Simulation summary

- inverse Heusler Fe2RhGe: r2SCAN spin polarisation P of the electric current 79 %, smallest principal plasma frequency 5.40 eV, intraband plasma frequency maximised over crystal directions 5.40 eV, ρλ product 10.6 10⁻¹⁶ Ω m², resistivity–mean free path product along the most favorable axis 10.6 10⁻¹⁶ Ω m², ρ × λ (worst-case axis) 10.6 10⁻¹⁶ Ω m²
- roaldite (Fe4N): r2SCAN spin polarisation P of the electric current 28 %, smallest principal plasma frequency 3.24 eV, intraband plasma frequency maximised over crystal directions 3.24 eV, ρλ product 17.0 10⁻¹⁶ Ω m², resistivity–mean free path product along the most favorable axis 17.0 10⁻¹⁶ Ω m², ρ × λ (worst-case axis) 17.0 10⁻¹⁶ Ω m²
- LiMnTe2 (lithium manganese telluride) (P4/mmm, #123): r2SCAN spin polarisation P of the electric current 95 %, smallest principal plasma frequency 3.87 eV, intraband plasma frequency maximised over crystal directions 4.15 eV, ρλ product 20.3 10⁻¹⁶ Ω m², resistivity–mean free path product along the most favorable axis 19.8 10⁻¹⁶ Ω m², ρ × λ (worst-case axis) 21.4 10⁻¹⁶ Ω m²
- WMn2B4 (tungsten manganese boride) (Immm, #71): r2SCAN spin polarisation P of the electric current -16 %, smallest principal plasma frequency 4.21 eV, intraband plasma frequency maximised over crystal directions 4.83 eV, ρλ product 11.9 10⁻¹⁶ Ω m², resistivity–mean free path product along the most favorable axis 10.5 10⁻¹⁶ Ω m², ρ × λ (worst-case axis) 14.6 10⁻¹⁶ Ω m²
- CaCu5-type YCo5: r2SCAN spin polarisation P of the electric current 60 %, smallest principal plasma frequency 3.88 eV, intraband plasma frequency maximised over crystal directions 4.35 eV, ρλ product 11.6 10⁻¹⁶ Ω m², resistivity–mean free path product along the most favorable axis 11.5 10⁻¹⁶ Ω m², ρ × λ (worst-case axis) 11.6 10⁻¹⁶ Ω m²
- ordered Hf0.25Zr0.75Fe2 (R3m, #160): r2SCAN spin polarisation P of the electric current -1 %, smallest principal plasma frequency 3.29 eV, intraband plasma frequency maximised over crystal directions 3.30 eV, ρλ product 16.4 10⁻¹⁶ Ω m², resistivity–mean free path product along the most favorable axis 16.4 10⁻¹⁶ Ω m², ρ × λ (worst-case axis) 16.5 10⁻¹⁶ Ω m²
- W-Re-Fe compound WReFe (P3m1, #156): r2SCAN spin polarisation P of the electric current -14 %, smallest principal plasma frequency 5.49 eV, intraband plasma frequency maximised over crystal directions 5.53 eV, ρλ product 11.3 10⁻¹⁶ Ω m², resistivity–mean free path product along the most favorable axis 11.2 10⁻¹⁶ Ω m², ρ × λ (worst-case axis) 11.5 10⁻¹⁶ Ω m²
- Mn2Fe2N (manganese iron nitride) (P4/mmm, #123): r2SCAN spin polarisation P of the electric current -35 %, smallest principal plasma frequency 2.76 eV, intraband plasma frequency maximised over crystal directions 2.82 eV, ρλ product 19.7 10⁻¹⁶ Ω m², resistivity–mean free path product along the most favorable axis 19.0 10⁻¹⁶ Ω m², ρ × λ (worst-case axis) 20.1 10⁻¹⁶ Ω m²
- Mn5C2 (manganese carbide) (C2/c, #15): r2SCAN spin polarisation P of the electric current -14 %, smallest principal plasma frequency 1.69 eV, intraband plasma frequency maximised over crystal directions 2.33 eV, ρλ product 26.3 10⁻¹⁶ Ω m², resistivity–mean free path product along the most favorable axis 21.7 10⁻¹⁶ Ω m², ρ × λ (worst-case axis) 36.4 10⁻¹⁶ Ω m²
- Fe3GaC (iron gallium carbide) (R-3m, #166): r2SCAN spin polarisation P of the electric current 0.0 %, smallest principal plasma frequency 1.69 eV, intraband plasma frequency maximised over crystal directions 1.69 eV, ρλ product 32.3 10⁻¹⁶ Ω m², resistivity–mean free path product along the most favorable axis 32.1 10⁻¹⁶ Ω m², ρ × λ (worst-case axis) 32.5 10⁻¹⁶ Ω m²
- Fe3AuN (iron gold nitride) (Pm-3m, #221): r2SCAN spin polarisation P of the electric current 19 %, smallest principal plasma frequency 3.32 eV, intraband plasma frequency maximised over crystal directions 3.32 eV, ρλ product 17.0 10⁻¹⁶ Ω m², resistivity–mean free path product along the most favorable axis 17.0 10⁻¹⁶ Ω m², ρ × λ (worst-case axis) 17.0 10⁻¹⁶ Ω m²
- Mn2AlH (I-4m2): r2SCAN spin polarisation P of the electric current 0.0 %, smallest principal plasma frequency 1.94 eV, intraband plasma frequency maximised over crystal directions 2.39 eV, ρλ product 28.2 10⁻¹⁶ Ω m², resistivity–mean free path product along the most favorable axis 23.9 10⁻¹⁶ Ω m², ρ × λ (worst-case axis) 44.1 10⁻¹⁶ Ω m²
- TiCo3 (I4/mmm): r2SCAN spin polarisation P of the electric current 2 %, smallest principal plasma frequency 4.18 eV, intraband plasma frequency maximised over crystal directions 4.90 eV, ρλ product 8.9 10⁻¹⁶ Ω m², resistivity–mean free path product along the most favorable axis 8.2 10⁻¹⁶ Ω m², ρ × λ (worst-case axis) 10.8 10⁻¹⁶ Ω m²
- FeTe (iron telluride) (Amm2, #38): r2SCAN spin polarisation P of the electric current 0.0 %, smallest principal plasma frequency 1.17 eV, intraband plasma frequency maximised over crystal directions 2.13 eV, ρλ product 36.1 10⁻¹⁶ Ω m², resistivity–mean free path product along the most favorable axis 23.3 10⁻¹⁶ Ω m², ρ × λ (worst-case axis) 66.1 10⁻¹⁶ Ω m²
- Th-Mn-Al compound ThMn3Al2 (Cmmm, #65): r2SCAN spin polarisation P of the electric current -11 %, smallest principal plasma frequency 3.29 eV, intraband plasma frequency maximised over crystal directions 3.88 eV, ρλ product 14.3 10⁻¹⁶ Ω m², resistivity–mean free path product along the most favorable axis 13.2 10⁻¹⁶ Ω m², ρ × λ (worst-case axis) 16.1 10⁻¹⁶ Ω m²
- ZrFeCo (Imma): r2SCAN spin polarisation P of the electric current 27 %, smallest principal plasma frequency 3.38 eV, intraband plasma frequency maximised over crystal directions 3.64 eV, ρλ product 13.3 10⁻¹⁶ Ω m², resistivity–mean free path product along the most favorable axis 12.7 10⁻¹⁶ Ω m², ρ × λ (worst-case axis) 14.5 10⁻¹⁶ Ω m²
- LiMnSe2 (lithium manganese selenide) (I41/amd, #141): r2SCAN spin polarisation P of the electric current 100 %, smallest principal plasma frequency 1.49 eV, intraband plasma frequency maximised over crystal directions 4.02 eV, ρλ product 31.2 10⁻¹⁶ Ω m², resistivity–mean free path product along the most favorable axis 22.4 10⁻¹⁶ Ω m², ρ × λ (worst-case axis) 142.1 10⁻¹⁶ Ω m²
- Pd2MnSn (Fm-3m): r2SCAN spin polarisation P of the electric current 33 %, smallest principal plasma frequency 6.80 eV, intraband plasma frequency maximised over crystal directions 6.80 eV, ρλ product 9.6 10⁻¹⁶ Ω m², resistivity–mean free path product along the most favorable axis 9.6 10⁻¹⁶ Ω m², ρ × λ (worst-case axis) 9.6 10⁻¹⁶ Ω m²
- CaCu5-type YFe5 (P6/mmm, #191): r2SCAN spin polarisation P of the electric current 56 %, smallest principal plasma frequency 4.21 eV, intraband plasma frequency maximised over crystal directions 4.28 eV, ρλ product 13.3 10⁻¹⁶ Ω m², resistivity–mean free path product along the most favorable axis 12.0 10⁻¹⁶ Ω m², ρ × λ (worst-case axis) 14.1 10⁻¹⁶ Ω m²
- Fe2C (iron carbide) (Pnnm, #58): r2SCAN spin polarisation P of the electric current -13 %, smallest principal plasma frequency 3.48 eV, intraband plasma frequency maximised over crystal directions 4.30 eV, ρλ product 11.7 10⁻¹⁶ Ω m², resistivity–mean free path product along the most favorable axis 10.1 10⁻¹⁶ Ω m², ρ × λ (worst-case axis) 13.5 10⁻¹⁶ Ω m²
- L12 Ni3Al: r2SCAN spin polarisation P of the electric current 4 %, smallest principal plasma frequency 4.49 eV, intraband plasma frequency maximised over crystal directions 4.49 eV, ρλ product 11.6 10⁻¹⁶ Ω m², resistivity–mean free path product along the most favorable axis 11.6 10⁻¹⁶ Ω m², ρ × λ (worst-case axis) 11.6 10⁻¹⁶ Ω m²
- LiMnS2 (P4/mmm): r2SCAN spin polarisation P of the electric current 100 %, smallest principal plasma frequency 4.06 eV, intraband plasma frequency maximised over crystal directions 4.07 eV, ρλ product 18.7 10⁻¹⁶ Ω m², resistivity–mean free path product along the most favorable axis 18.0 10⁻¹⁶ Ω m², ρ × λ (worst-case axis) 20.3 10⁻¹⁶ Ω m²
- W3Mn3C (P4/mmm): r2SCAN spin polarisation P of the electric current -17 %, smallest principal plasma frequency 2.73 eV, intraband plasma frequency maximised over crystal directions 4.17 eV, ρλ product 14.2 10⁻¹⁶ Ω m², resistivity–mean free path product along the most favorable axis 11.6 10⁻¹⁶ Ω m², ρ × λ (worst-case axis) 25.2 10⁻¹⁶ Ω m²
- V3Fe3H (vanadium iron hydride) (P4/mmm, #123): r2SCAN spin polarisation P of the electric current -5 %, smallest principal plasma frequency 2.45 eV, intraband plasma frequency maximised over crystal directions 4.11 eV, ρλ product 15.0 10⁻¹⁶ Ω m², resistivity–mean free path product along the most favorable axis 11.8 10⁻¹⁶ Ω m², ρ × λ (worst-case axis) 33.1 10⁻¹⁶ Ω m²